Simulation summary

r²SCAN run on monoclinic ZrO2 [P21/c], Cl on O's site next to Ta on Zr's site, charge -2, on the O site with 3 Zr at 2.05 to 2.16 Å finished: Bader charge of one O atom 3.4 Å from the defect center = -1.33 e, Bader charge of one Zr atom 3.6 Å from the defect center (lower value of the 2 types at that distance) = 2.20 e, partial charge q from Bader analysis of one Zr atom 3.6 Å away from the defect center, the higher in signed value of 2 types there = 2.59 e, q_Bader(O) averaged over 2 atoms 3.7 Å from the defect center = -1.31 e, Bader charge of one O atom 3.8 Å from the defect center = -1.37 e, Bader charge of one Zr atom 4.0 Å from the defect center = 2.53 e
r²SCAN on r²SCAN+rVV10 geometries run on OH-terminated m-HfO2(-111) (terminal OH: 2.3 nm⁻², bridging OH: 2.3 nm⁻²), surface O atom (bonded to 3 Hf, and to Zr of the adsorbate; 1.1 Å below the adsorbate-free surface's top heavy atom) beside the adsorbed product of the step O-H* + ZrCp(NMe2)3 → O-Zr(C5H5)(NMe2)2* + HNMe2, coverage 0.76 per nm² (remark: the product may have lower forms) finished: Bader effective charge of oxygen in the ground state = -1.36 e, Bader charge on O in the core-hole state, including the charge of the hole = -0.84 e
r²SCAN on r²SCAN+rVV10 geometries run on (0001)-oriented α-Al2O3 with its surface hydroxylated to 15.3 bridging OH per nm², O atom (in C2CoO2; bonded to C; one of 2 alike) of the adsorbed product of the step O-H* + CoCp(CO)2 → O-Co(CO)2* + CpH, coverage 0.73 per nm² (remark: the product may have lower forms) finished: Bader effective charge of oxygen in the ground state = -1.15 e, range of initial-state O 1s core-level shifts among like atoms (max − min) = 0.12 eV
r²SCAN run on rock-salt magnesium oxide, F_{O}–Ga_{Mg}, charge 0, atom: O with 1 Ga at 2.10 Å and 5 Mg at 2.11 to 2.14 Å, 2.1 Å from the defect finished: ground-state partial charge on oxygen from Bader analysis = -1.60 e, Δq_Bader(O) relative to the pristine bulk = 0.07 e
r²SCAN on r²SCAN+rVV10 geometries run on pristine hexagonal La2O3(0001), surface O atom (bonded to 4 La; 1.1 Å below the adsorbate-free surface's top heavy atom) beside reacted EtSH (split into C2H5S (on La) and H (on O)), coverage 0.83 per nm² (remark: other products may be lower; a little less sure, as it converged slowly) finished: Bader charge on O in the core-hole state, including the charge of the hole = -0.84 e
r²SCAN run on anatase TiO2 [I41/amd], Al on Ti's site next to Y on Ti's site, charge 0 finished: Bader charge of one O atom 3.1 Å from the defect center = -1.20 e, q_Bader(Ti) averaged over 2 atoms 3.5 Å from the defect center = 2.32 e, Bader charge of one O atom 3.6 Å from the defect center = -1.31 e, Bader charge of one O atom 4.1 Å from the defect center = -1.19 e, Bader charge of one O atom 5.9 Å from the defect center = -1.12 e
r²SCAN on r²SCAN+rVV10 geometries run on amorphous SiO2 terminated with 2.1 OSiMe3 and 2.1 OH per nm², O atom (in C3H6O2; bonded to H and C; donating an H bond to O) of reacted EtCOOH (turned into C4H9O2 (with CH3 from the slab, on Si)), coverage 0.69 per nm² (remark: one small patch, and a learned potential made the glass; the surface is metastable, as it has a lower form; other products may be lower) finished: Bader effective charge of oxygen in the ground state = -1.17 e, Bader charge on O in the core-hole state, including the charge of the hole = -0.78 e, ΔN_Bader of the adsorbate (core-hole state minus ground state, overestimates charge transfer) = 0.27
r²SCAN run on beta-gallium oxide [C2/m], Li_{Ga}–S_{O}, charge +2, on the Ga site with 6 O at 1.94 to 2.07 Å and the O site with 4 Ga at 1.87 to 2.07 Å finished: q_Bader(O) averaged over 2 atoms 2.1 Å from the defect center = -1.27 e, q_Bader(O) averaged over 2 atoms 2.2 Å from the defect center = -1.31 e, Bader charge of one O atom 2.6 Å from the defect center = -1.31 e, Bader charge of one Ga atom 2.8 Å from the defect center = 1.95 e, Bader charge of one Ga atom 2.9 Å from the defect center = 1.95 e, Bader charge of one O atom 3.0 Å from the defect center = -1.28 e